Simulation summary

crystal	space group	system	theory	remark	result	measured
In4Te2SeS	P3m1	neutral In-on-Se antisite, 32-atom cell, from the pure elements	PBE+D3(BJ)	doubtful	formation energy 2.53 eV	-
TaRuN	P4/nmm	-	DFT-PBEsol	-	density of states within about 0.2 eV of the Fermi level 0.747 states/eV per atom	-
Co₂NiSi₆	P3̄m1, No. 164	As replacing Si (AsSi) (next to 4 Co), 1 in 24	optB88-vdW	doubtful: it includes the strain energy of another functional's geometry	substitution energy 0.88 eV	-
zinc-blende HgSe	F-43m	(110) surface, 4.3 Å film	DFT (r2SCAN)	-	calculated band gap 1.37 eV	bulk HgSe (F-43m): band gap 0.0 eV (zero-gap material)